| Compound | Space group | System | experiment | Functional | Electron-phonon resistivity at 300 K [μΩ cm] |
|---|---|---|---|---|---|
| AuPt | #129 | 2/2 superlattice | Au0.5Pt0.5 (alloy): resistivity = 43.5 μΩ cm (quenched single-phase solid solution, approximate maximum near 50% Au) | r²SCAN | 11 |